Computed values

trigonal Ti₃SSe₃Te₂ (space group P3m1), in the Hf₃SSe₃Te₂ lattice / LDA (remark: doubtful: the average over energy may be far from the value at the Fermi level itself, and can even change the other way) / density of states within about 0.2 eV of the Fermi energy 0.411 states/eV per atom
orthorhombic ordered Cd₀.₇₅Hg₀.₂₅Se (space group Pmm2) / r²SCAN / atomic volume 29 Å³ per atom
orthorhombic MoReTe₄ (space group Pmmn) / sX-LDA / calculated electronic band gap 0.0 eV
monoclinic ordered Cs₁.₅Na₀.₅AuSb (space group Pm) / r²SCAN / atomic volume 39 Å³ per atom
bromoform (CHBr₃) (space group P6₃) / LDA (remark: without LO-TO splitting) / highest Γ-point phonon frequency 3123 1/cm
rhombohedral ordered Cd₀.₈Zn₀.₂Se (space group R-3m) / r²SCAN / atomic volume 22 Å³ per atom
Ca2CrVO6 (space group C2/m) / MACE-MPA-0+D3(BJ) (machine-learned potential) / polycrystalline shear modulus in the Voigt-Reuss-Hill approximation 67.36 GPa / VRH-averaged elastic modulus E 177.5 GPa / isotropic Poisson ratio (VRH) 0.318 / longitudinal sound velocity v_l (polycrystalline) 7.742 km/s / v_t (polycrystal) 4.001 km/s / θ_D from the mean sound velocity 599.4 K
trigonal strontium metaniobate (space group P-31m), -2.4% equibiaxial strain in (0001), other strain components zero / r²SCAN / CBM effective mass 1.45 m_e